First-principles data

| Compound | Space group | System | Method | Result |
|---|---|---|---|---|
| Sc2AsTe | P6_3/mmc | -3% isotropic strain within the (0001) plane | DFT-LDA | electronic density of states near the Fermi level (within about 0.2 eV) 0.497 states/eV per atom; ΔE vs. the undeformed cell 17.57 meV/atom; avg. in-plane stress (+ = tension) -4.460 GPa |
| IrNiCu | P3m1 | - | DFT (PBEsol) | electronic density of states near the Fermi level (within about 0.2 eV) 1.206 states/eV per atom; average v_F 2.751 10⁵ m/s; near-E_F spin polarization -13.65 %; VRH shear modulus G 113.0 GPa; VRH-averaged elastic modulus E 294.2 GPa; C11 458.9 GPa |
| kotulskite (palladium monotelluride) | - | -0.5% isotropic strain within the (0001) plane | HSE06 hybrid DFT | electronic density of states near the Fermi level (within about 0.2 eV) 0.394 states/eV per atom; average v_F 6.811 10⁵ m/s; ΔE vs. the undeformed cell 0.591 meV/atom; avg. in-plane stress (+ = tension) -0.894 GPa |
| InAl2P2Sb | P3m1 | - | r2SCAN meta-GGA | electronic density of states near the Fermi level (within about 0.2 eV) 0.063 states/eV per atom |
| TaW5 | Cmmm | under uniaxial strain of -3.6% in the [001] direction | WC | electronic density of states near the Fermi level (within about 0.2 eV) 0.372 states/eV per atom |
| rock-salt InN | Fm-3m | -3% uniaxial strain along [110] | MS-B86bl | electronic density of states near the Fermi level (within about 0.2 eV) 0.016 states/eV per atom; ΔE vs. the undeformed cell 12.28 meV/atom; stress along the uniaxial loading direction (positive for tension) -9.033 GPa |
| Cu3InC | Pm-3m | in the Ni3InC lattice | vdW-DF3-opt2 | electronic density of states near the Fermi level (within about 0.2 eV) 0.275 states/eV per atom |
| Nb4ZnGaC2 | P-6m2 | - | rev-vdW-DF2 | electronic density of states near the Fermi level (within about 0.2 eV) 0.390 states/eV per atom |
| Ti6Al2P | P-62m | - | MS-PBEl | electronic density of states near the Fermi level (within about 0.2 eV) 0.767 states/eV per atom |
| V2WTa2 | R-3m | - | vdW-DF-cx | electronic density of states near the Fermi level (within about 0.2 eV) 1.303 states/eV per atom |
| AuInSn | P63mc | - | DFT (PBEsol) | electronic density of states near the Fermi level (within about 0.2 eV) 0.422 states/eV per atom; free-carrier plasma energy averaged over all directions 6.988 eV; in-plane Drude plasma frequency 7.316 eV; c-axis Drude plasma frequency 6.281 eV; directionally averaged resistivity–mean free path product 10.32 10⁻¹⁶ Ω m²; basal-plane resistivity scaling figure of merit (ρ_0λ) 9.663 10⁻¹⁶ Ω m² |
| Pt7Ni | Fm-3m | +2% biaxial strain in the (001) plane, other dimensions held | r2SCAN meta-GGA | electronic density of states near the Fermi level (within about 0.2 eV) 1.383 states/eV per atom; near-E_F spin polarization -36.12 %; largest single-site spin moment (m_max) 1.168 μ_B; ΔE vs. the undeformed cell 19.04 meV/atom; avg. in-plane stress (+ = tension) 9.834 GPa |
| LaRhAl4Si2 | P4/mmm | in the SrRhAl4Si2 lattice | r2SCAN meta-GGA | electronic density of states near the Fermi level (within about 0.2 eV) 0.286 states/eV per atom |
| NbRuIrCo | Pmmm | +1.6% (001) biaxial strain, out-of-plane dimension fixed | r2SCAN+rVV10 | electronic density of states near the Fermi level (within about 0.2 eV) 0.790 states/eV per atom; average v_F 4.181 10⁵ m/s; ΔE vs. the undeformed cell 14.21 meV/atom; avg. in-plane stress (+ = tension) 9.980 GPa |
| LaIn3 | I4/mmm | - | HSEsol | electronic density of states near the Fermi level (within about 0.2 eV) 0.607 states/eV per atom; average v_F 6.329 10⁵ m/s |
| SrRh2As2 | I4/mmm | under uniaxial strain of +1.2% in the [001] direction | MS2 | electronic density of states near the Fermi level (within about 0.2 eV) 0.429 states/eV per atom; ΔE vs. the undeformed cell 0.695 meV/atom; stress along the uniaxial loading direction (positive for tension) 0.833 GPa |
| NbTi2Mo5 | I4/mmm | in the NbW2Mo5 lattice | HISS | electronic density of states near the Fermi level (within about 0.2 eV) 1.000 states/eV per atom |
| Ge2N2O | I4/mmm | - | DFT-LDA | electronic density of states near the Fermi level (within about 0.2 eV) 0.137 states/eV per atom |
| LuNi2Si2 | I4/mmm | - | BLYP | electronic density of states near the Fermi level (within about 0.2 eV) 0.591 states/eV per atom |
| MnP-type PdSi | Pnma | -2% biaxial strain in the (001) plane | r2SCAN meta-GGA | electronic density of states near the Fermi level (within about 0.2 eV) 0.267 states/eV per atom; ΔE vs. the undeformed cell 8.553 meV/atom; avg. in-plane stress (+ = tension) -4.697 GPa |
| hcp Fe | P63/mmc | - | WC | electronic density of states near the Fermi level (within about 0.2 eV) 1.181 states/eV per atom; average v_F 3.678 10⁵ m/s |
| Au5Cu | Pmmm | - | DFT-LDA | electronic density of states near the Fermi level (within about 0.2 eV) 0.287 states/eV per atom |
| Cu2SnTe3 | Imm2 | at 3 GPa | r2SCAN meta-GGA | electronic density of states near the Fermi level (within about 0.2 eV) 0.074 states/eV per atom |
| HfCo2Ga | Fm-3m | -1% uniaxial strain along [111] | LDA (VWN) | electronic density of states near the Fermi level (within about 0.2 eV) 0.643 states/eV per atom; average v_F 2.926 10⁵ m/s; near-E_F spin polarization 25.08 %; largest single-site spin moment (m_max) 0.448 μ_B |